Simulation summary

Within r²SCAN+rVV10, SrCd2As6O18 (R-3m, No. 166) is found to have a crystal density of 5.65 g/cc, a decomposition energy (negative if stable) of 15 meV per atom and a cohesive energy of the solid of 4.38 eV atom⁻¹.